Computed values

Task: estimate the r2SCAN+SOC result for Rb₄In₄As₃P (No. 1) (on the lattice of K4In4As3P) (remark: doubtful).
Answer: m_e* 0.36 m₀

Task: estimate the SCAN+rVV10 result for LiAlC₄N₄ (No. 215).
Answer: m_e* 1.86 m₀